Formula & Case & Theory & Remark & Stable charge with the Fermi level at the VBM of orthorhombic Hf0.5Zr0.5O2 [e] & Stable charge with the Fermi level at the CBM of orthorhombic Hf0.5Zr0.5O2 [e] \\
\hline
an O vacancy near the interface of orthorhombic Hf0.5Zr0.5O2(100) on amorphous SiO2 & 0.6 Å into the amorphous SiO2 from interface 1 & TASK & one site in one model; shallow levels aren't counted; includes a wider rearrangement of the stack & 2 & 0.00 \\